Simulation summary

Task: estimate the revPBE0 result for Cd4SSe3 [Cmmm].
Answer: computed E$_{g}$ 1.22 eV

Q: What does DFT (PBEsol) give for the Mg-La-Al compound Mg$_{4}$LaAl$_{3}$ [P4/mmm] (at the lattice parameters of Mg$_{4}$LaGa$_{3}$)?
A: The bulk modulus is 64 GPa.

Task: estimate the vdW-DF result for Pt$_{2}$S$_{2}$Se$_{4}$Sn [P3m1] (ε_[1$\bar{1}$00] = -2.4%, uniaxial).
Answer: density of states N(E) averaged over approximately E$_{F}$ ± 0.2 eV 0.099 states/eV per atom

Q: What does HSE06 hybrid DFT give for Cd$_{3}$HgS$_{2}$Se$_{2}$ [R3m]?
A: The V/N is 27.4 Å3/atom.

Task: estimate the HSE06+D3(BJ) result for C$_{12}$H$_{16}$NiO$_{2}$Se$_{8}$ [P$\bar{1}$] (remark: doubtful: it relaxed to a cell whose proportions differ from the given one's by over 8%).
Answer: V/N 13.0 Å3/atom

Task: estimate the DFT (PBEsol) result for Al$_{2}$CoHf$_{2}$Ir$_{2}$Ni [P$\bar{4}$m2].
Answer: V/N 14.6 Å3/atom

Task: estimate the MACE-MPA-0 (machine-learned potential) result for Fe$_{2}$Ga$_{2}$Ir$_{2}$TaZr [P$\bar{4}$m2] (remark: without LO-TO splitting).
Answer: maximum zone-center phonon frequency (no LO-TO splitting) 220 cm-1

Task: estimate the SevenNet-l3i5 (machine-learned potential) result for cadmium zinc selenide (Cd$_{4}$ZnSe$_{5}$) [R$\bar{3}$m] (remark: without LO-TO splitting).
Answer: maximum zone-center phonon frequency (no LO-TO splitting) 161 cm-1

Q: What does PBEsol+DMFT give for D03 Fe$_{3}$Si (uniaxial strain ∥ [111]: -4.5%, transverse dimensions constant)?
A: The maximum dynamically screened moment of a d shell in the paramagnetic state is 2.231 Bohr magnetons and the highest instantaneous on-site magnetic moment of the d electrons is 2.531 Bohr magnetons.

Q: What does r2SCAN meta-GGA give for the W-Mo compound W$_{3}$Mo$_{4}$ [Fmm2] (ε_[001] = +0.8%, uniaxial)?
A: The lattice parameter a is 3.156 Å, the lattice parameter b is 4.464 Å, the c-axis lattice parameter is 31.54 Å, the volumetric mass density is 13.98 g/cm³, the average distance from each atom to its closest neighbor is 2.734 Å and the minimum distance from W to its nearest neighbors is 2.734 Å.

Task: estimate the SevenNet-0 (machine-learned potential) result for MnCr2SnO6 [R3].
Answer: elastic modulus C$_{44}$ 61.64 GPa, isotropic Poisson ratio (VRH) 0.345, longitudinal sound velocity v$_{l}$ (polycrystalline) 6.687 km s⁻¹, transverse wave speed c$_{T}$ in a polycrystalline solid 3.249 km s⁻¹ and Debye temperature from elastic wave velocities 484.1 K

Q: What does HSE06 hybrid DFT give for barium bismuth nitride (Ba$_{6}$Bi$_{3}$N$_{2}$) [I4/mmm] (ε_[110] = -2%, uniaxial) (remark: doubtful: it relaxed to a cell whose proportions differ from the given one's by over 8%)?
A: The density of states N(E) averaged over approximately E$_{F}$ ± 0.4 eV is 0.705 states/eV per atom, the total energy per atom referenced to zero strain is 2.228 meV per atom and the σ (uniaxial, tension positive) is -0.701 GPa.

Task: estimate the r2SCAN meta-GGA result for HfZr2O [C2] (at 12 GPa).
Answer: lattice parameter a 5.466 Å, lattice parameter b 9.539 Å, c-axis lattice parameter 5.044 Å, volumetric mass density 9.522 g/cm³, average distance from each atom to its closest neighbor 2.205 Å and minimum distance from Zr to its nearest neighbors 2.218 Å

Task: estimate the DD-PBE0 result for C$_{5}$H$_{13}$Cl$_{3}$N$_{2}$Zn [P2$_{1}$].
Answer: computed lowest direct bandgap 8.749 eV

Q: What does r2SCAN meta-GGA give for the Ta-Co compound TaCo$_{5}$ [Cmmm] (AFM, alternating (100) planes)?
A: The total magnetic moment per atom is 0.00 μB per atom.

Task: estimate the DFT (PBEsol) result for the Fe-Pt-Pd-Mn compound FePtPd$_{3}$Mn$_{3}$ [Pmm2] (remark: not the ground state).
Answer: total magnetic moment per atom 1.90 μB per atom

Q: What does PBEsol+DMFT give for trirutile O$_{6}$Ta$_{2}$V (remark: not the ground state)?
A: The maximum dynamically screened moment of a d shell in the paramagnetic state is 2.894 Bohr magnetons and the highest instantaneous on-site magnetic moment of the d electrons is 2.995 Bohr magnetons.

Task: estimate the DFT (PBEsol) result for rubidium silver mercury telluride (RbAgHgTe$_{2}$) [I$\bar{4}$m2].
Answer: heat of formation -0.40 eV per atom

Q: What does HSE06 hybrid DFT give for the Ba-Au-Ga compound BaAuGa$_{2}$ [Cmcm]?
A: The computed E$_{g}$ is 0.00 eV.

Task: estimate the vdW-DF result for tetragonal O$_{2}$Zr (+1.5% [100]/[001] shear strain).
Answer: electron band mass 0.85 m0

Task: estimate the SG4 result for BGa$_{2}$In$_{3}$Sb$_{6}$ [P3m1].
Answer: heat of formation 0.18 eV per atom

Q: What does r2SCAN meta-GGA give for AlGa$_{3}$I$_{4}$S$_{4}$ [Cm]?
A: The harmonic average of the effective mass of holes over crystal directions is 0.784 m0.

Q: What does HSE06 hybrid DFT give for the Mn-Fe-Co compound MnFe$_{4}$Co$_{3}$ [Pmm2] (remark: doubtful: it relaxed to a cell whose proportions differ from the given one's by over 8%)?
A: The total magnetic moment per atom is 2.61 μB per atom.

Q: What does r2SCAN+D3(BJ) give for C$_{6}$H$_{5}$IN$_{2}$ [P$\bar{1}$] (remark: doubtful)?
A: The electron band mass is 3.81 m0.